r2SCAN ΔSCF on r2SCAN+rVV10 geometries gives an F atom (bonded to Cl; accepting an H bond from O) of intact adsorbed ClF3 on hydroxylated monoclinic ZrO2(-111), with 4.5 bridging OH per nm² (coverage 0.75 per nm²) (remark: not checked against measurements; at best metastable, as a reacted form is lower) an initial-state part of the F 1s shift (relative to F bonded to Cl in gaseous ClF3, 1.71 Å from its heavy neighbour) of -0.11 eV.

r2SCAN ΔSCF on r2SCAN+rVV10 geometries predicts that an F atom (in FN; bonded to N) of reacted NF3 (split into FN (on O) and 2 × F (on Zn)) on unfunctionalized (10-10) face of ZnO in the wurtzite structure (coverage 0.75 × 10¹⁴ cm⁻²) (remark: not checked against measurements; other products may be lower) has a ΔBE_initial(F 1s) vs. F bonded to N in NF3(g) of -1.20 eV.

r2SCAN ΔSCF on r2SCAN+rVV10 geometries gives an F atom (bonded to Xe) of intact adsorbed XeF2 on hydroxylated monoclinic HfO2(001), with 7.6 bridging OH per nm² (coverage 0.95 per nm²) (remark: not checked against measurements; at best metastable, as a reacted form is lower) a ΔBE_initial(F 1s) vs. F bonded to Xe in XeF2(g) of 0.95 eV.